Computed values

formula  case  theory  bond distance R(O–W) [Å]  O(adsorbate)-Ti(surface) bond distance [Å]  z coordinate relative to the highest non-hydrogen atom of the slab without adsorbate [Å]
clean TiN(100) surface  O atom (bonded to W, and to Ti of the surface) of intact adsorbed WOCl4, coverage 0.86 per nm²  r2SCAN+rVV10  1.79  2.03  2.0